When monoclinic Ca$_2$YIrO$_6$(10-1) surface [P2$_1$/c] (top layer O, then O, O and Ca) is calculated with DFT-r2SCAN, the surface energy is 1.36 J/m2. We ran DFT-r2SCAN on the (100) surface of LaScF6 [Fm-3m] (ending in F over LaScF4) and found that its surface energy is 0.53 J/m2. When tetragonal Mg$_2$Ga$_5$(110) surface [I4/mmm] (top layer Mg, then 4 Ga) is calculated with DFT-r2SCAN, the surface energy is 0.92 J/m2. We ran DFT-r2SCAN on orthorhombic DyMnB$_4$(010) surface [Pbam] (top layer 2 B, then Dy) and found that its surface energy is 2.92 J/m2. When tetragonal AgZn$_2$AlTe$_4$(001) surface [I-42m] (top layer half a plane of Zn, then 2 Te) is calculated with r2SCAN+rVV10, the surface energy is 0.48 J/m2. We ran DFT-r2SCAN on CuMgO2 (221) [Cmme] (terminated by a half layer of O, with a half layer of Cu, a half layer of O and Mg2O2 beneath) and found that its surface energy is 1.65 J/m2. When the (111) surface of B2 YAu [Pm-3m] (ending in half a plane of Au over Y) is calculated with DFT-r2SCAN, the surface energy is 1.16 J/m2. We ran DFT-r2SCAN on the (10-1) surface of CuRh(SO4)2 [C2/m] (ending in 3 O over O) and found that its surface energy is 0.36 J/m2.